First-principles data

4H-SiC, Sn on the C site, 4H, C(h) site, neutral defects at 1×10²⁰ cm⁻³, directionally averaged by r2SCAN + T-matrix and Boltzmann transport (remark: this method missed its lab check) -> LTC at room temperature with the defect modelled solely by its mass difference ΔM 157 W/(m·K), lattice thermal conductivity at room temperature with defect scattering from force-constant changes only 271 W/(m·K)
w-AlN, Co on the Al site, charge state -1, 3 unpaired electrons, free-carrier scattering neglected, defect concentration 1 × 10²⁰ cm⁻³, directionally averaged by r2SCAN + T-matrix and Boltzmann transport (remark: this method missed its lab check on dopants that give free carriers; the defect's scattering is probably a little low; leaves out scattering by the defect's spin or reorientation) -> lattice thermal conductivity at room temperature with a boundary scattering length of 20 nm 29.0 W/(m·K), lattice thermal conductivity at room temperature with a boundary scattering length of 100 nm 60.3 W/(m·K), lattice thermal conductivity at room temperature with a boundary scattering length of 1000 nm 102 W/(m·K)
monoclinic Ga$_2$O$_3$, Co on the Ga site, neutral defects on octahedrally coordinated Ga sites at 1×10²⁰ cm⁻³, orientation-averaged by HSE06 (partly with r2SCAN force constants) + T-matrix and Boltzmann transport (remark: the same calculation in r2SCAN missed its lab check) -> lattice thermal conductivity at room temperature with a boundary scattering length of 20 nm 5.42 W/(m·K), lattice thermal conductivity at room temperature with a boundary scattering length of 100 nm 8.69 W/(m·K), lattice thermal conductivity at room temperature with a boundary scattering length of 1000 nm 13.0 W/(m·K)
GaInZnO$_4$ (R3m), Ti on the Zn site, ordered host, defect charge +2, defect density 1E20/cm³, carrier scattering of phonons omitted, direction-averaged by HSE06 (partly with r2SCAN force constants) + T-matrix and Boltzmann transport (remark: the same calculation in r2SCAN missed its lab check on dopants that give free carriers; the defect's scattering is probably a little low; the real, disordered material conducts heat much less well) -> lattice thermal conductivity at room temperature with a boundary scattering length of 20 nm 5.16 W/(m·K), lattice thermal conductivity at room temperature with a boundary scattering length of 100 nm 8.89 W/(m·K), lattice thermal conductivity at room temperature with a boundary scattering length of 1000 nm 15.0 W/(m·K)
C (Fd$\bar{3}$m), Se at a substitutional site, uncharged by HSE06 (partly with r2SCAN force constants) + T-matrix and Boltzmann transport (remark: the same calculation in r2SCAN missed its lab check; rough, as it's largely extrapolated to long waves; from a small supercell, whose images affect the defect strongly; rough, as an atom is too loosely held to be harmonic; rough, as it relaxed to another structure than r2SCAN's; that move may be an artifact of one k-point; rough, as its distortion may be an artifact of one k-point) -> lattice thermal conductivity at room temperature for a defect concentration of 1 × 10²¹ cm⁻³ 44.5 W/(m·K)
corundum (Al$_2$O$_3$), Ga on the Al site, charge state -2, off-center Ga, free-carrier scattering neglected, defect concentration 1×10²⁰ cm⁻³, directionally averaged by r2SCAN + T-matrix and Boltzmann transport (remark: this method missed its lab check on dopants that give free carriers; may not be converged in the phonon mesh) -> LTC at room temperature with the defect modelled solely by its mass difference ΔM 34.4 W/(m·K)